Simulation summary

rVV10 predicts that a neutral S interstitial in PtTiNb2S8 (P3m1) (36-atom cell) has an average DOS within approximately ±0.4 eV of the Fermi level of 0.411 states/eV per atom.

r²SCAN gives a Si-for-Al substitution (Si_Al) (next to 6 Al, 2 Mo, 2 Rh and 2 W) in WMoRhAl5 (No. 123) (substitution level 1/20) an average DOS within approximately ±0.4 eV of the Fermi level of 0.595 states/eV per atom.

GGA-PBEsol predicts that HfTa2Nb3C6 (No. 156) has an average DOS within approximately ±0.4 eV of the Fermi level of 0.323 states/eV per atom.

r²SCAN gives a Ge-for-Co substitution (Ge_Co) in VCo3 (No. 221) (substitution level 1/24) an average DOS within approximately ±0.4 eV of the Fermi level of 0.764 states/eV per atom.

WC gives a Pb-for-In substitution (Pb_In) in Nb3In (No. 223) (substitution level 1/8) an average DOS within approximately ±0.4 eV of the Fermi level of 1.328 states/eV per atom.

r2SCAN+D4 gives Ca3Cu7Zn2 (No. 12) an average DOS within approximately ±0.4 eV of the Fermi level of 0.450 states/eV per atom.

GGA-PBEsol gives UFe2P2 (P4/nmm) (remark: doubtful: the average over energy may be far from the value at the Fermi level itself, and can even change the other way) an average DOS within approximately ±0.4 eV of the Fermi level of 1.427 states/eV per atom.

r2SCAN+SOC gives L10 AuCu (P4/mmm) an average DOS within approximately ±0.4 eV of the Fermi level of 0.296 states/eV per atom.

r²SCAN gives neutral Co on the Mn site (Co_Mn) in MnRuCoGa (No. 216) (32-atom supercell) an average DOS within approximately ±0.4 eV of the Fermi level of 0.865 states/eV per atom, a near-EF spin polarization of 38.63 %, a M_tot per cell of 28.72 μB and a largest single-site spin moment (m_max) of 3.096 μB.

r²SCAN predicts that Sc2NbB6 (No. 191) has an average DOS within approximately ±0.4 eV of the Fermi level of 0.178 states/eV per atom.

GGA-PBEsol gives Ba3Ti2S7 (I4/mmm) an average DOS within approximately ±0.4 eV of the Fermi level of 0.264 states/eV per atom.

HSE predicts that neutral Ti on the Mo site (Ti_Mo) (site 2 of 3) in TiMo3Te8 (No. 25) (24-atom supercell) has an average DOS within approximately ±0.4 eV of the Fermi level of 0.487 states/eV per atom.

GGA-PBEsol predicts that Sr2CaPt7Al2 (No. 166) has an average DOS within approximately ±0.4 eV of the Fermi level of 0.404 states/eV per atom.

GGA-PBEsol gives a Cu-for-Si substitution (Cu_Si) in LaPd2Al4Si (No. 129) (substitution level 1/4) an average DOS within approximately ±0.4 eV of the Fermi level of 0.405 states/eV per atom.

GGA-PBEsol gives a neutral Cu vacancy (V_Cu) in Ta3Ru4Cu (No. 47) (32-atom supercell) an average DOS within approximately ±0.4 eV of the Fermi level of 0.461 states/eV per atom.

r2SCAN+SOC gives a Ti-for-Ca substitution (Ti_Ca) in Ca2CoC (No. 122) (substitution level 1/12) an average DOS within approximately ±0.4 eV of the Fermi level of 0.601 states/eV per atom.

HSE predicts that a Zr-for-Ti substitution (Zr_Ti) in Ti2Ni2Ag (No. 127) (substitution level 1/12) has an average DOS within approximately ±0.4 eV of the Fermi level of 0.532 states/eV per atom.

HISS gives Sn substituting for Au in Au3Cu (Pm-3m) (1 in 24) an average DOS within approximately ±0.4 eV of the Fermi level of 0.234 states/eV per atom.

GGA-PBEsol gives a neutral Zr-on-Ir antisite (14-fold site) in ZrIr (P21/m) (32-atom cell) an average DOS within approximately ±0.4 eV of the Fermi level of 0.635 states/eV per atom.

r²SCAN gives a neutral Pd vacancy (V_Pd) (9-fold site) in SrPd2Bi2 (No. 2) (30-atom supercell) an average DOS within approximately ±0.4 eV of the Fermi level of 0.477 states/eV per atom.

rVV10 predicts that Nb2ReWSe8 (No. 8) (remark: doubtful: the average over energy may be far from the value at the Fermi level itself, and can even change the other way) has an average DOS within approximately ±0.4 eV of the Fermi level of 0.388 states/eV per atom.

BLYP predicts that a neutral Al vacancy (site 3 of 4) in Ga2Al4N5P (P3m1) (36-atom cell) has an average DOS within approximately ±0.4 eV of the Fermi level of 0.163 states/eV per atom.

optB88-vdW gives NiAl3 (No. 47) an average DOS within approximately ±0.4 eV of the Fermi level of 0.410 states/eV per atom.

HSE predicts that a neutral As vacancy (V_As) (site 2 of 2) in Al3N2As (No. 156) (48-atom supercell) has an average DOS within approximately ±0.4 eV of the Fermi level of 0.065 states/eV per atom.

WC predicts that Sc4AsTe3Se (Cm) has an average DOS within approximately ±0.4 eV of the Fermi level of 0.417 states/eV per atom.

r2SCAN+rVV10+SOC gives a Cd-for-Ag substitution (Cd_Ag) (site 1 of 4) in Ag5Al7 (No. 6) (substitution level 1/10) an average DOS within approximately ±0.4 eV of the Fermi level of 0.294 states/eV per atom.

GGA-PBEsol predicts that HfPdGe (No. 186) has an average DOS within approximately ±0.4 eV of the Fermi level of 0.265 states/eV per atom.

HISS gives a neutral Cu vacancy (V_Cu) (site 3 of 5) in AgCu9 (No. 65) (50-atom supercell) an average DOS within approximately ±0.4 eV of the Fermi level of 0.187 states/eV per atom.

r²SCAN gives Ru2PN3 (No. 6) an average DOS within approximately ±0.4 eV of the Fermi level of 0.371 states/eV per atom.

HSE06+D3(BJ) gives HfZrVTeSe5 (P1) an average DOS within approximately ±0.4 eV of the Fermi level of 0.252 states/eV per atom, a near-EF spin polarization of 39.98 % and a largest single-site spin moment (m_max) of 1.753 μB.

LDA gives Nb5Co (No. 123) an average DOS within approximately ±0.4 eV of the Fermi level of 1.131 states/eV per atom.

LDA gives NiPd2Fe (No. 123) an average DOS within approximately ±0.4 eV of the Fermi level of 1.091 states/eV per atom, a near-EF spin polarization of -60.25 % and a largest single-site spin moment (m_max) of 3.043 μB.